Relaxed structures from a DFT study of these cases:
- solid Zr(C11H20N3)(iPr-guan)(NMe2)2 (C11H20N3 has SMILES CC(C)(C)n1ccn(C(C)(C)C)c1=[N-]); molecular crystal, hypothetical packing copied from the Ti analogue
- gaseous Zr(C11H20N3)(iPr-guan)(NMe2)2 (C11H20N3 has SMILES CC(C)(C)n1ccn(C(C)(C)C)c1=[N-]); hypothetical packing copied from the Ti analogue

They can include metastable forms, forms that only their symmetry keeps from distorting, and reference structures, such as a clean host or a free molecule. Many lattices were held, and may come from another functional.

The crystal (ZrC24H52N8), relaxed in rev-vdW-DF2 with the lattice free:
{"group": "P2_12_12_1", "cell": {"a": 11.398, "b": 14.378, "c": 18.144}, "sites": [["C", "4a", 0.0083, 0.7914, 0.5879], ["C", "4a", 0.0089, 0.4631, 0.1493], ["C", "4a", 0.0096, 0.3528, 0.6004], ["C", "4a", 0.0133, 0.732, 0.0828], ["C", "4a", 0.0258, 0.0229, 0.8744], ["C", "4a", 0.0359, 0.966, 0.5751], ["C", "4a", 0.0497, 0.8952, 0.7356], ["C", "4a", 0.0522, 0.6522, 0.3629], ["C", "4a", 0.0805, 0.9253, 0.8741], ["C", "4a", 0.0929, 0.8737, 0.5981], ["C", "4a", 0.1252, 0.635, 0.7922], ["C", "4a", 0.1335, 0.472, 0.1181], ["C", "4a", 0.1603, 0.6455, 0.0105], ["C", "4a", 0.1622, 0.636, 0.1463], ["C", "4a", 0.1753, 0.3768, 0.3309], ["C", "4a", 0.1853, 0.9245, 0.927], ["C", "4a", 0.1885, 0.7913, 0.2038], ["C", "4a", 0.1991, 0.3801, 0.1248], ["C", "4a", 0.202, 0.8581, 0.5503], ["C", "4a", 0.2031, 0.5895, 0.4381], ["C", "4a", 0.2365, 0.1688, 0.641], ["C", "4a", 0.2384, 0.8918, 0.7775], ["C", "4a", 0.2401, 0.8244, 0.2772], ["C", "4a", 0.2422, 0.8783, 0.7035], ["H", "4a", 0.0003, 0.5412, 0.5689], ["H", "4a", 0.0062, 0.9607, 0.5175], ["H", "4a", 0.0117, 0.4461, 0.2086], ["H", "4a", 0.0155, 0.1062, 0.1114], ["H", "4a", 0.0159, 0.2853, 0.9708], ["H", "4a", 0.0243, 0.6684, 0.3061], ["H", "4a", 0.0295, 0.2311, 0.363], ["H", "4a", 0.0313, 0.7837, 0.9042], ["H", "4a", 0.0394, 0.4828, 0.8895], ["H", "4a", 0.0395, 0.0288, 0.3576], ["H", "4a", 0.0407, 0.9076, 0.3789], ["H", "4a", 0.0421, 0.8042, 0.0708], ["H", "4a", 0.0437, 0.3729, 0.5458], ["H", "4a", 0.047, 0.5961, 0.7742], ["H", "4a", 0.0502, 0.7184, 0.3951], ["H", "4a", 0.051, 0.7261, 0.6049], ["H", "4a", 0.0523, 0.2126, 0.4595], ["H", "4a", 0.0527, 0.5251, 0.6606], ["H", "4a", 0.0719, 0.3009, 0.8794], ["H", "4a", 0.0832, 0.3489, 0.6392], ["H", "4a", 0.0892, 0.0751, 0.8549], ["H", "4a", 0.0966, 0.6149, 0.9716], ["H", "4a", 0.0988, 0.821, 0.1991], ["H", "4a", 0.1, 0.0231, 0.5787], ["H", "4a", 0.1024, 0.425, 0.3433], ["H", "4a", 0.1028, 0.6712, 0.8445], ["H", "4a", 0.1258, 0.4879, 0.0588], ["H", "4a", 0.1399, 0.5428, 0.4674], ["H", "4a", 0.142, 0.3232, 0.2916], ["H", "4a", 0.1423, 0.6909, 0.751], ["H", "4a", 0.144, 0.1893, 0.6484], ["H", "4a", 0.151, 0.3256, 0.0945], ["H", "4a", 0.1525, 0.938, 0.9831], ["H", "4a", 0.1688, 0.2009, 0.7824], ["H", "4a", 0.174, 0.8539, 0.4923], ["H", "4a", 0.1824, 0.1337, 0.1686], ["H", "4a", 0.1897, 0.1066, 0.3163], ["H", "4a", 0.1898, 0.7977, 0.3243], ["H", "4a", 0.1938, 0.7108, 0.9855], ["H", "4a", 0.1974, 0.3387, 0.3825], ["H", "4a", 0.2067, 0.3589, 0.1828], ["H", "4a", 0.2097, 0.6539, 0.4719], ["H", "4a", 0.2107, 0.445, 0.9391], ["H", "4a", 0.212, 0.6143, 0.6015], ["H", "4a", 0.23, 0.8564, 0.9276], ["H", "4a", 0.2347, 0.5978, 0.0171], ["H", "4a", 0.2348, 0.8079, 0.0861], ["H", "4a", 0.2352, 0.0839, 0.055], ["H", "4a", 0.2407, 0.9011, 0.2792], ["H", "4a", 0.2412, 0.0922, 0.6427], ["H", "4a", 0.2469, 0.7927, 0.564], ["H", "4a", 0.2498, 0.979, 0.9137], ["N", "4a", 0.0633, 0.4025, 0.7674], ["N", "4a", 0.1076, 0.6647, 0.0817], ["N", "4a", 0.1219, 0.9021, 0.7982], ["N", "4a", 0.128, 0.8799, 0.6771], ["N", "4a", 0.1664, 0.6088, 0.3634], ["N", "4a", 0.1826, 0.6896, 0.2049], ["N", "4a", 0.198, 0.5467, 0.1554], ["N", "4a", 0.2245, 0.573, 0.8024], ["Zr", "4a", 0.2332, 0.4318, 0.7707]]}

A free molecule (24 C, 52 H, 8 N and 1 Zr atoms), relaxed in rev-vdW-DF2:
85
pbc="F F F"
H -4.86 0.172 -2.576
H -4.009 2.69 -3.104
H 1.846 -0.867 4.45
H 1.809 -2.54 5.062
H 0.371 -1.495 5.253
H -0.701 -3.545 3.996
H 0.819 -4.343 3.496
H -0.311 -3.697 2.261
H 2.297 2.634 -1.429
H 3.81 2.911 -0.524
H 2.346 3.844 -0.11
H 2.652 3.007 2.242
H 4.048 2.03 1.723
H 2.648 1.238 2.513
H 2 -1.687 -3.346
H 1.98 0.013 -3.877
H 0.563 -0.668 -3.025
H 4.082 0.223 -0.918
H 3.994 0.491 -2.685
H 4.122 -1.169 -2.048
H 0.859 -3.877 -0.855
H 2.559 -4.425 -0.773
H 2.169 -2.784 -1.372
H 3.787 -1.808 0.411
H 4.131 -3.448 1.025
H 3.509 -2.194 2.133
H 0.336 2.554 2.441
H -1.12 2.582 3.48
H -1.216 1.949 1.809
H -2.239 -0.137 2.697
H -2.087 0.425 4.382
H -1.413 -1.153 3.902
H -4.307 -3.109 -1.239
H -4.462 -2.066 -2.669
H -5.131 -1.542 -1.09
H -1.942 -2.155 -3.015
H -0.841 -1.85 -1.637
H -1.883 -3.297 -1.641
H -1.804 -1.081 0.611
H -2.794 -2.569 0.647
H -3.581 -0.973 0.816
H -2.42 4.043 -3.957
H -2.999 4.651 -2.372
H -1.45 5.213 -3.038
H 0.554 3.695 -3.201
H -0.456 2.518 -4.091
H 0.432 2.005 -2.627
H -0.277 4.634 -0.961
H -0.339 2.977 -0.297
H -1.795 4.012 -0.251
H 1.725 -3.813 1.473
H 0.337 0.706 4.14
N -0.69 0.572 -0.876
C -3.913 0.631 -2.332
C -3.487 1.892 -2.596
C -1.809 0.834 -1.463
N -2.905 -0.03 -1.644
N -2.21 2.036 -2.072
N 0.771 -2.225 3.279
N 2.317 1.801 0.511
N 2.215 -0.239 -1.781
N 1.086 -1.864 0.926
N 0.516 -0.089 2.182
C 1.209 -1.751 4.574
C 0.121 -3.52 3.254
C 2.704 2.839 -0.427
C 2.938 2.025 1.8
C 1.663 -0.666 -3.055
C 3.662 -0.173 -1.857
C 1.892 -3.559 -0.642
C 3.443 -2.59 1.107
C -0.581 2.01 2.709
C -1.573 -0.117 3.572
C -4.296 -2.064 -1.581
C -1.828 -2.233 -1.922
C -2.766 -1.519 0.315
C -2.111 4.34 -2.943
C -0.123 2.833 -3.088
C -0.908 3.739 -0.845
C 2.002 -3.003 0.776
C -0.262 0.6 3.212
C -2.942 -1.453 -1.208
C -1.334 3.229 -2.229
C 0.776 -1.398 2.161
Zr 1.079 0.187 -0.052

A free molecule (24 C, 52 H, 8 N and 1 Zr atoms), relaxed in rev-vdW-DF2:
85
pbc="F F F"
H 1.473 -1.58 -5.242
H 0.842 1.055 -5.24
H 1.62 2.716 3.787
H 0.716 4.247 3.897
H 2.095 4.109 2.768
H 0.236 4.84 1.046
H -1.099 4.688 2.224
H -1.082 3.667 0.749
H 2.02 -2.549 3.345
H 0.399 -2.774 4.053
H 0.976 -1.127 3.64
H -0.204 -4.309 2.277
H 1.371 -4.115 1.459
H -0.148 -3.767 0.578
H -4.131 -1.046 -0.323
H -3.368 -2.498 -1.018
H -2.654 -0.887 -1.323
H -3.91 -2.054 1.964
H -2.294 -2.635 2.478
H -3.195 -3.492 1.19
H -3.309 2.439 0.461
H -4.42 2.122 1.824
H -3.691 0.762 0.924
H -2.822 -0.17 3.176
H -3.494 1.232 4.054
H -1.754 0.848 4.183
H 3.254 -0.36 3.114
H 2.891 1.195 3.887
H 4.344 1.029 2.866
H 2.547 0.592 -0.412
H 2.943 -0.742 0.695
H 4.138 0.554 0.407
H 1.708 -4.75 -3.57
H 2.562 -3.352 -4.259
H 0.876 -3.716 -4.751
H 3.061 -2.558 -1.935
H 1.763 -2.357 -0.725
H 2.228 -3.993 -1.269
H -0.732 -2.854 -1.473
H -0.197 -4.487 -1.97
H -1.008 -3.415 -3.146
H 0.998 3.113 -4.292
H -0.681 2.673 -4.744
H -0.379 3.985 -3.583
H 0.503 3.582 -1.328
H 1.86 2.605 -1.956
H 0.757 1.918 -0.725
H -1.919 2.949 -1.975
H -1.631 1.298 -1.36
H -2.2 1.543 -3.041
H -2.152 2.774 2.655
H 2.627 2.199 1.52
N 0.101 -0.512 -1.063
C 1.106 -0.972 -4.427
C 0.789 0.346 -4.426
C 0.417 -0.443 -2.312
N 0.888 -1.47 -3.15
N 0.367 0.689 -3.148
N 0.308 3.088 2.201
N 0.396 -2.289 1.984
N -2.303 -1.65 0.614
N -1.12 1.268 1.592
N 1.066 0.813 1.874
C 1.239 3.56 3.205
C -0.454 4.121 1.526
C 0.971 -2.176 3.308
C 0.354 -3.673 1.554
C -3.146 -1.509 -0.559
C -2.95 -2.489 1.605
C -3.507 1.774 1.316
C -2.617 0.863 3.498
C 3.289 0.73 2.973
C 3.063 0.341 0.524
C 1.582 -3.711 -3.907
C 2.09 -2.949 -1.589
C -0.306 -3.441 -2.297
C -0.03 2.997 -3.917
C 0.815 2.564 -1.609
C -1.555 1.944 -2.243
C -2.322 1.748 2.278
C 2.491 1.117 1.718
C 1.061 -2.885 -2.727
C -0.099 2.037 -2.725
C 0.108 1.741 1.918
Zr -0.428 -0.72 0.849
